CH3N(CH2)CH2C(CH3)(O)O(ads) → CH3N(CH2)CH2(ads) + CH3C(O)O(ads) on Cu(111) by optB88-vdW//rev-vdW-DF2 (remark: the same calculation in rev-vdW-DF2 missed its lab check) -> intrinsic activation energy of the surface step, from the adsorbed reactant 0.54 eV
the reaction Ru(tmm)(CO)3* → Ru(CO)3* + tmm* on Ru(0001) precovered with 3.1 tmm per nm², 1.59 nm² cell, tmm: trimethylenemethane by optB88-vdW//rev-vdW-DF2 (remark: the same calculation in rev-vdW-DF2 missed its lab check on clean surfaces' barriers; only an estimate, as no saddle converged) -> intrinsic activation energy of the surface step, from the adsorbed reactant 2.77 eV, E_TS − E(gas-phase reactant) 2.11 eV
surface dissociation step SiI3* + * → SiI2* + I* on Ni/Si-terminated NiSi(111) by RPBE//rev-vdW-DF2 -> intrinsic activation energy of the surface step, from the adsorbed reactant 0.08 eV
CC(O)O* dissociation into CO2* and C* on Mo(110) by RPBE//rev-vdW-DF2 -> intrinsic activation energy of the surface step, from the adsorbed reactant 0.83 eV
reaction Al(CH3)2(Cp)* → Al(CH3)(Cp)* + CH3* on Al-terminated θ-CuAl2(001) by RPBE//rev-vdW-DF2 (remark: the reactant is unbound in this method, so this means little) -> intrinsic activation energy of the surface step, from the adsorbed reactant 0.00 eV
CH2CH2CHC* dissociation to CHCH2CHC* + H* at the (211) surface of rhodium by RPBE//rev-vdW-DF2 -> intrinsic activation energy of the surface step, from the adsorbed reactant 0.53 eV
the reaction AlH(CH3)2* → Al(CH3)2* + H* on Al-terminated Al3Ti(110) by RPBE//rev-vdW-DF2 -> intrinsic activation energy of the surface step, from the adsorbed reactant 0.39 eV, E_TS − E(gas-phase reactant) -0.42 eV
surface dissociation step CH3CH* + * → CH2CH* + H* on Al/Co-terminated CoAl(110) by rev-vdW-DF2 (remark: this method missed its lab check) -> intrinsic activation energy of the surface step, from the adsorbed reactant 0.34 eV
reaction Al(N(CH3)2)2(Cp)* → Al(N(CH3)2)2* + (Cp)* on Al-terminated γ-TiAl(110) by r²SCAN+rVV10//rev-vdW-DF2 (remark: the same calculation in rev-vdW-DF2 missed its lab check; the slab's lower magnetic state isn't used) -> intrinsic activation energy of the surface step, from the adsorbed reactant 0.33 eV, E_TS − E(gas-phase reactant) -2.45 eV
surface dissociation step CH2CH* + * → C2H2* + H* on N/Ti-terminated TiN(100) by rev-vdW-DF2 (remark: this method missed its lab check) -> intrinsic activation energy of the surface step, from the adsorbed reactant 1.61 eV
CH2N* dissociation to CH2* + N* at the (111) surface of iridium by RPBE//rev-vdW-DF2 -> intrinsic activation energy of the surface step, from the adsorbed reactant 1.56 eV
reaction Mo(N(CH3)2)4* → Mo(N(CH3)2)3* + N(CH3)2* on Si-terminated hexagonal MoSi2(10-11) by RPBE//rev-vdW-DF2 (remark: the saddle has no imaginary mode on a rigid slab; further bonds break past the saddle; the reactant is unbound in this method, so this means little) -> intrinsic activation energy of the surface step, from the adsorbed reactant 0.03 eV
reaction Si2H6* → 2 SiH3* on Si-terminated NiSi2(111) precovered with 3.3 acac per nm², 1.54 nm² cell, acac: acetylacetonate by RPBE//rev-vdW-DF2 -> intrinsic activation energy of the surface step, from the adsorbed reactant 2.48 eV, E_a of the reverse step, with the products adsorbed apart as the reference 2.23 eV, E_TS − E(gas-phase reactant) 2.44 eV
the reaction CCHCHCHC* → CCHCHCC* + H* on Al/Ni-terminated NiAl(110) precovered with 8.5 O per nm², 0.94 nm² cell by rev-vdW-DF2 (remark: this method missed its lab check on clean surfaces' barriers; the layer rearranges into a higher form than its reference, and a lower one may exist; the surface itself rearranges) -> intrinsic activation energy of the surface step, from the adsorbed reactant 2.50 eV, E_a of the reverse step, with the products adsorbed apart as the reference 1.15 eV
reaction Rh(C2H4)(Cp)* → Rh(Cp)* + C2H4* on Si-terminated MnP-type RhSi(011) (axes b < a < c) by r²SCAN+rVV10//rev-vdW-DF2 (remark: the same calculation in rev-vdW-DF2 missed its lab check) -> intrinsic activation energy of the surface step, from the adsorbed reactant 0.58 eV
the reaction cyclo[CH(SiH3)CHCHCHCH]* → (Cp)* + SiH3* on Si-terminated C54-TiSi2(111) by optB88-vdW//rev-vdW-DF2 (remark: the same calculation in rev-vdW-DF2 missed its lab check) -> intrinsic activation energy of the surface step, from the adsorbed reactant 0.46 eV, E_TS − E(gas-phase reactant) -0.19 eV